* am-InGaZnO₄, Ga atom (neighbours O at 1.83, 1.85, 1.86 and 1.92 Å; nearest metal Zn at 2.89 Å; 6.32 Å from the defect) at an O vacancy holding one H (charge 0; as H on metal; the missing O was bonded to 3 In and 1 Zn; nearest metals In at 2.1 Å, Zn at 2.3 Å, In at 2.5 Å, In at 2.8 Å and Ga at 3.0 Å): DFT (r2SCAN) (remark: a learned potential made the glass; this form is never the stable one in HSE06) s-orbital spin population in the atom's PAW sphere -0.002 electrons, p-electron spin moment of the atom within its PAW sphere -0.001 electrons, on-site d spin population (PAW sphere) 0.006 electrons